DFT results

DFT (r2SCAN) run on Cs2Mg2SnTe4 [C2/m] (remark: without LO-TO splitting) finished: maximum zone-center phonon frequency (no LO-TO splitting) = 288 cm⁻¹
DFT (r2SCAN) run on HfZrGe2O8 [Cm], under 5 GPa (remark: without LO-TO splitting) finished: maximum zone-center phonon frequency (no LO-TO splitting) = 823 cm⁻¹
PET-MAD-S 1.6 (machine-learned potential) run on In5AlP4As2 [P3m1] (remark: without LO-TO splitting) finished: maximum zone-center phonon frequency (no LO-TO splitting) = 424 cm⁻¹
hybrid DFT (HSE06) run on SrCaPd2Si2 [P4mm] (remark: without LO-TO splitting) finished: maximum zone-center phonon frequency (no LO-TO splitting) = 271 cm⁻¹
hybrid DFT (HSE06) run on CaPdAl6 [P4/mmm], -0.8% (001) biaxial strain (remark: without LO-TO splitting) finished: maximum zone-center phonon frequency (no LO-TO splitting) = 411 cm⁻¹
PET-OMAD-S (machine-learned potential) run on Mo2Si [I4/mcm], +3.6% [100]/[001] shear strain (remark: without LO-TO splitting) finished: maximum zone-center phonon frequency (no LO-TO splitting) = 480 cm⁻¹
DFT (r2SCAN) run on TaNbRu4Ni2 [I4/mmm] (remark: without LO-TO splitting) finished: maximum zone-center phonon frequency (no LO-TO splitting) = 253 cm⁻¹
DFT (r2SCAN) run on SrCu2O3 [Pmmn], -1.5% uniaxial strain along [001], other dimensions held (remark: doubtful: the result may have an error that comes from the set-up or the analysis; without LO-TO splitting) finished: maximum zone-center phonon frequency (no LO-TO splitting) = 597 cm⁻¹
DFT (PBEsol) run on inverse perovskite Ti3InN (remark: without LO-TO splitting) finished: maximum zone-center phonon frequency (no LO-TO splitting) = 602 cm⁻¹
DFT (PBEsol) run on HfZr2O6 [Cm] (remark: without LO-TO splitting) finished: maximum zone-center phonon frequency (no LO-TO splitting) = 760 cm⁻¹
DFT (r2SCAN) run on La2Rh [R-3m], -1.6% (0001) biaxial strain (remark: without LO-TO splitting) finished: maximum zone-center phonon frequency (no LO-TO splitting) = 129 cm⁻¹
DFT (r2SCAN) run on La6MoO12 [R-3], +1.5% biaxial strain in the (10-10) plane, other dimensions held (remark: without LO-TO splitting) finished: maximum zone-center phonon frequency (no LO-TO splitting) = 702 cm⁻¹